Computed values

| Crystal | Case | Method | Remark | Eth (thermochemical, 0 K) [eV] |
|---|---|---|---|---|
| the gas-phase dissociative electron attachment e⁻ + Nb(NtBu) → Nb⁻ + NtBu | - | ωB97M-V//ωB97X-D3(BJ) | not checked against measurements; an atom's spin-orbit lowering may be too small | 4.34 |
| AlI2⁺ + H + 2e⁻ channel in electron ionization of gaseous AlHI2 | - | B2GP-PLYP-D3(BJ)//ωB97X-D3(BJ) | not checked against measurements | 10.39 |
| gas-phase dissociative electron attachment e⁻ + ZnMe(NMe2) → ZnMe⁻ + NMe2 | - | r²SCAN-D4//ωB97X-D3(BJ) | not checked against measurements | 2.02 |
| electron-induced dipolar dissociation (DD) of an isolated P(NH2) molecule into P⁺ and [NH2]⁻ | - | PBE0-D3(BJ)//ωB97X-D3(BJ) | not checked against measurements; a ground state's spin is unsure | 13.17 |
| gas-phase dissociative ionization e⁻ + PH2(NEtMe) → PH(NEtMe)⁺ + H + 2 e⁻ | - | PBE0-D3(BJ)//ωB97X-D3(BJ) | not checked against measurements | 9.66 |
| dissociative ionization of gaseous Fe(PF3) to Fe + PF3⁺ + 2 e⁻ by electron impact | - | CCSD(T)//ωB97X-D3(BJ) | not checked against measurements; a ground state's spin is unsure | 11.18 |
| gas-phase ion-pair formation e⁻ + Sn(OH)(Me-amd) → Sn(Me-amd)⁺ + OH⁻ + e⁻ | Me-amd: N,N'-dimethylacetamidinato | r²SCAN-D4//ωB97X-D3(BJ) | not checked against measurements | 7.99 |
| dissociative electron capture by gaseous SiH3(SH) to give SiH2(SH)⁻ and atomic hydrogen | - | r²SCAN-D4//ωB97X-D3(BJ) | not checked against measurements | 2.04 |
| reaction TeOCl2(g) + e⁻ → TeCl2(g) + O⁻(g) | - | B2GP-PLYP-D3(BJ)//ωB97X-D3(BJ) | not checked against measurements | 2.32 |
| the gas-phase dissociative electron attachment e⁻ + MoO(OH)2 → Mo(OH)2 + O⁻ | - | CCSD(T)//ωB97X-D3(BJ) | not checked against measurements; some of this molecule's thresholds have a large triples correction; a ground state's spin is unsure | 5.42 |
| gas-phase dissociative electron attachment e⁻ + GaMe2(GeH3) → GaMe(GeH3)⁻ + CH3 | - | PBE0-D3(BJ)//ωB97X-D3(BJ) | not checked against measurements | 1.53 |
| gas-phase ion-pair formation e⁻ + (CH2SiCl2)2 → C2H3Cl4Si2⁺ (SMILES Cl[Si]1(Cl)[CH][Si](Cl)(Cl)C1) (rearranged) + H⁻ + e⁻ | parent molecule: 1,1,3,3-tetrachloro-1,3-disilacyclobutane | B2GP-PLYP-D3(BJ)//ωB97X-D3(BJ) | not checked against measurements | 12.10 |
| the gas-phase ion-pair formation e⁻ + HCOOMe → O2CH⁻ + CH3⁺ + e⁻ | parent molecule: methyl formate | ωB97M-V//ωB97X-D3(BJ) | not checked against measurements | 10.10 |
| gas-phase dissociative ionization e⁻ + ReO3(OMe) → ReO3 + OCH3⁺ (rearranged) + 2 e⁻ | - | r²SCAN-D4//ωB97X-D3(BJ) | not checked against measurements | 11.67 |
| the gas-phase dissociative ionization e⁻ + Si(OH)(OMe)2 → Si(OMe)2⁺ + OH + 2 e⁻ | - | r²SCAN-D4//ωB97X-D3(BJ) | not checked against measurements | 11.83 |
| the gas-phase dissociative ionization e⁻ + AsHEt → AsH + C2H5⁺ + 2 e⁻ | - | ωB97M-V//ωB97X-D3(BJ) | not checked against measurements | 10.39 |
| reaction CH3I(g) + e⁻ → CH3(g) + I⁻(g) | - | CCSD(T)//ωB97X-D3(BJ) | not checked against measurements | -0.63 |
| gas-phase dissociative electron attachment e⁻ + GeMe3(SiCl3) → GeMe2(SiCl3) + CH3⁻ | - | r²SCAN-D4//ωB97X-D3(BJ) | not checked against measurements | 3.19 |
| gas-phase ion-pair formation e⁻ + Mg(NMe2)2 → Mg(NMe2)⁺ + NMe2⁻ + e⁻ | - | ωB97M-V//ωB97X-D3(BJ) | not checked against measurements; a ground state's spin is unsure | 9.29 |
| gas-phase dissociative electron attachment e⁻ + GeCl2(OiPr) → GeCl(OiPr)⁻ + Cl | - | PBE0-D3(BJ)//ωB97X-D3(BJ) | not checked against measurements | 1.10 |
| ReH⁺ + H + 2e⁻ channel in electron ionization of gaseous ReH2 | - | PBE0-D3(BJ)//ωB97X-D3(BJ) | not checked against measurements; a ground state's spin is unsure | 9.97 |
| gas-phase dissociative ionization e⁻ + FeCp(CO) → FeCp + CO⁺ + 2 e⁻ | - | r²SCAN-D4//ωB97X-D3(BJ) | not checked against measurements; a ground state's spin is unsure | 16.13 |
| polar dissociation of an isolated HfCl(NH2)3 molecule to HfCl(NH2)2⁺ and NH2⁻ by electron impact | - | PBE0-D3(BJ)//ωB97X-D3(BJ) | not checked against measurements | 10.37 |
| HfF2 + H⁺ + 2e⁻ channel in the electron ionization of gas-phase HfHF2 | - | B2GP-PLYP-D3(BJ)//ωB97X-D3(BJ) | not checked against measurements; the spin-orbit correction may lower a closed shell slightly too much | 16.47 |
| gas-phase dissociative electron attachment e⁻ + HfEtCl2 → HfEtCl⁻ + Cl | - | ωB97M-V//ωB97X-D3(BJ) | not checked against measurements | 4.42 |
| the gas-phase ion-pair formation e⁻ + Zn(NHMe) → Zn⁺ + NHMe⁻ + e⁻ | - | ωB97M-V//ωB97X-D3(BJ) | not checked against measurements | 9.65 |
| F⁻ formation from gaseous ZrH2F2 by electron-induced ion-pair dissociation, leaving ZrH2F⁺ | - | CCSD(T)//ωB97X-D3(BJ) | not checked against measurements | 11.15 |
| dissociative electron capture by gaseous GeClI2 to give GeClI⁻ and atomic iodine | - | r²SCAN-D4//ωB97X-D3(BJ) | not checked against measurements | -0.62 |
| dissociative electron capture by gaseous HfBr4 to give HfBr3⁻ and atomic bromine | - | PBE0-D3(BJ)//ωB97X-D3(BJ) | not checked against measurements | 3.28 |
| I⁻ formation from gaseous HfI4 by electron-induced ion-pair dissociation, leaving HfI3⁺ | - | PBE0-D3(BJ)//ωB97X-D3(BJ) | not checked against measurements | 8.02 |
| gas-phase dissociative electron attachment e⁻ + BH2(OSiMe3) → BH2 + OSiMe3⁻ | - | CCSD(T)//ωB97X-D3(BJ) | not checked against measurements | 3.54 |
| gas-phase electron-impact dissociative ionization SnCl(OH)2 + e⁻ → OH⁺ + SnCl(OH) + 2e⁻ | - | B2GP-PLYP-D3(BJ)//ωB97X-D3(BJ) | not checked against measurements | 14.61 |